DFT results

HSE06 on r²SCAN geometries run on amorphous InGaZnO4, Ga atom (bonded to 4 O; 3.61 Å from the defect) at an O vacancy (charge 0; the missing O was bonded to 1 In, 1 Ga and 1 Zn; nearest metals In at 1.6 Å, Ga at 1.7 Å, Zn at 2.2 Å, Zn at 3.0 Å and Ga at 3.6 Å) (remark: such values missed their lab check; a learned potential made the glass) finished: gallium-71 quadrupolar coupling C_Q = -14.2 MHz